bare Pt(111), reaction F* + BF2* → BF3 (ligand's removal by a reducing agent's fragment; following BF3 → BF2* + F*; the grafted B is bonded to one Pt of the surface), 1.07 nm² cell by transition-state theory on r²SCAN+rVV10 (remark: not checked against measurements; its electronic state is in doubt; the saddle may be that of another motion) -> log10 of the rate constant in s⁻¹ at 100 °C 10.5, log10 of the rate constant in s⁻¹ at 200 °C 10.9, log10 of the rate constant in s⁻¹ at 300 °C 11.1, log10 of the rate constant in s⁻¹ at 400 °C 11.3